Ni4S (P-421c), (001) surface, 5.0 Å film | DFT-PBEsol | surface formation energy: 1.65 J m-2
Al$_6$PAs$_5$(100) slab (C2), 17.9-Å-thick slab | DFT (r2SCAN) | surface formation energy: 0.87 J m-2
InCrO3 (R-3), (10-11) surface, 8.6 Å film | r2SCAN+rVV10 (remark: doubtful: it includes the strain energy of another functional's geometry) | surface formation energy: 2.07 J m-2
scandium zirconium nitride Sc$_2$Zr$_2$N$_3$ (C2/m), (001) surface, 16.3-Å-thick slab | hybrid DFT (HSE06) (remark: doubtful: it includes the strain energy of another functional's geometry) | surface formation energy: 2.10 J m-2
yttrium copper oxide Y$_3$CuO$_6$ (P$\bar{1}$), (110) surface, 5.8-Å-thick slab | r2SCAN+D3(BJ) (remark: doubtful: it includes the strain energy of another functional's geometry) | surface formation energy: 1.18 J m-2
yttrium palladium selenide Y$_7$Pd$_2$Se$_2$ (Imm2), (010) surface, 22.7-Å-thick slab | hybrid DFT (HSE06) (remark: doubtful: it includes the strain energy of another functional's geometry) | surface formation energy: 1.39 J m-2
NaHClBr (Cm), (010) surface, 8.8 Å film | DFT (r2SCAN) | surface formation energy: 0.15 J m-2
Ge4S2SeTe (R3m), (11-20) surface, 9.8 Å film | r2SCAN+SOC (remark: doubtful: it includes the strain energy of another functional's geometry) | surface formation energy: 0.23 J m-2